Simulation summary

Formula; Theory; net change in energy since the start [eV]
Si: the Si(001) surface with 2 N, 1 O and 1 H added, and 1 Si removed, structure cac1d5; PBEsol; -1.07